Simulation summary

With r2SCAN+D3(BJ), we obtain for Rb2CdGeSe4 (I-42m) an electron band mass of 0.50 m_0.

Calculations on RbKAgAs (P21/m) with DFT (LDA) yield an electron band mass of 0.35 m_0.

With DFT (LDA), we obtain for magnesium carbodiimide (R-3m, #166) an electron band mass of 0.88 m_0.

With DFT (r2SCAN), we obtain for the scandium platinum phosphide ScPtP (F-43m, #216) an electron band mass of 0.06 m_0.

Calculations on Mg2ZnHg3Se3Te3 (Cm, #8) with mTASK yield an electron band mass of 0.12 m_0.

Calculations on Cd3MgS2Se2 (P3m1) with GLLB-SC yield an electron band mass of 0.17 m_0.

Calculations on LiCa2NTe (P4/mmm, #123) with LAK yield an electron band mass of 0.34 m_0.

With DFT (r2SCAN), we obtain for the mercury lead sulfide Hg3PbS4 (P-43m, #215) an electron band mass of 0.48 m_0.

Calculations on the gold indium gallium selenide Au2InGaSe4 (I-4, #82) with HISS+SOC yield an electron band mass of 0.05 m_0.

Calculations on Fr2Cs6Te3Se (Fmm2, #42) with SCAN yield an electron band mass of 0.32 m_0.

With r2SCAN+D3(BJ), we obtain for the copper zinc chloride CuZnCl3 (Cmc2_1, #36) an electron band mass of 0.36 m_0.

Calculations on the cesium magnesium silver telluride CsMgAgTe2 (Cmme, #67) with DFT (PBEsol) yield an electron band mass of 0.33 m_0.

Calculations on the scandium aluminum nitride Sc5Al3N8 (R-3m, #166) with hybrid DFT (HSE06) yield an electron band mass of 0.35 m_0.

With DFT (LDA), we obtain for Bi2Sb4O8S (P-1) an electron band mass of 0.54 m_0.

With DFT (PBEsol), we obtain for HfTiSnO6 (P312) an electron band mass of 0.82 m_0.

With PBEsol+U, we obtain for CrAlH6 (R-3) an electron band mass of 0.68 m_0.

Calculations on Mg2Ge2PN3 (C2, #5) with DFT (r2SCAN) yield an electron band mass of 0.25 m_0.

With r2SCAN+D3(BJ), we obtain for Hg4At3Br5 (Cm) an electron band mass of 0.34 m_0.

With DFT (r2SCAN), we obtain for Cs2NaLi3F6 (C2) an electron band mass of 0.54 m_0.

Calculations on the lanthanum yttrium lithium sulfide La2Y3LiS8 (P1, #1) with DFT (r2SCAN) yield an electron band mass of 0.75 m_0.

Calculations on ZrSn3S6Se2 (C2/m, #12) with DFT (r2SCAN) yield an electron band mass of 0.44 m_0.

Calculations on MgP4O8 (P-1, #2) with r2SCAN+D3(BJ)-ATM (remark: doubtful) yield an electron band mass of 6.44 m_0.

With SCAN, we obtain for LaSc2O4I (P4/mmm) (remark: doubtful: the cell isn't fully relaxed) an electron band mass of 0.76 m_0.

With DFT (r2SCAN), we obtain for the strontium gold phosphide Sr2AuP (R-3m, #166) an electron band mass of 0.27 m_0.

Calculations on the potassium silver gold chloride K3AgAu2Cl6 (C2/m, #12) with DFT (r2SCAN) yield an electron band mass of 0.67 m_0.

Calculations on the beryllium cadmium zinc telluride Be3Cd2Zn2Te7 (R3m, #160) with DFT (PBEsol) yield an electron band mass of 0.13 m_0.

With DFT (PBEsol), we obtain for the strontium lead sulfide Sr2PbS3 (P-3m1, #164) an electron band mass of 0.31 m_0.

With OFR2, we obtain for Hf2SnSSe5 (P3m1) an electron band mass of 0.45 m_0.

With vdW-DF2, we obtain for the hafnium palladium germanide HfPdGe (F-43m, #216) an electron band mass of 0.69 m_0.

With LDA+U, we obtain for NaFeO6I (P312, #149) an electron band mass of 2.11 m_0.

Calculations on BiScSb2S6 (R3m) with optB88-vdW yield an electron band mass of 0.25 m_0.

Calculations on SrZrP2O8 (P-3m1, #164) with DFT (r2SCAN) yield an electron band mass of 0.84 m_0.